formula  system  theory  remark  result
gas-phase oxidative addition WCp2 + HBr → WHCp2Br  -  ωB97M-V//ωB97X-D3(BJ)  this method missed its lab check on transition metals' reaction enthalpies; strong spin-orbit coupling is left out  reaction enthalpy ΔH_r (298 K) -232.1 kJ/mol; reaction Gibbs free energy (T = 100 °C, p = 1 bar) -171.5 kJ/mol; reaction Gibbs free energy (T = 200 °C, p = 1 bar) -155.3 kJ/mol; reaction Gibbs free energy (T = 300 °C, p = 1 bar) -139.2 kJ/mol; reaction Gibbs free energy (T = 400 °C, p = 1 bar) -123.1 kJ/mol
gas-phase reaction GeH(OH)3 + H2O → Ge(OH)4 + H2  -  r2SCAN-D4//ωB97X-D3(BJ)  -  reaction enthalpy ΔH_r (298 K) -43.1 kJ/mol
oxidative addition of Si2H6 to Rh(C2H4)2(acac) in the gas phase, giving Rh(C2H4)2(SiH3)2(acac)  acac: acetylacetonate  PW6B95-D3(BJ)//ωB97X-D3(BJ)  the same calculation in ωB97M-V missed its lab check on transition metals' reaction enthalpies  reaction enthalpy ΔH_r (298 K) -50.7 kJ/mol
gas-phase reaction SiH(CH3)2(OCH3) + CH3OH → SiH(CH3)(OCH3)2 + CH4  -  PW6B95-D3(BJ)//ωB97X-D3(BJ)  -  reaction enthalpy ΔH_r (298 K) -116.6 kJ/mol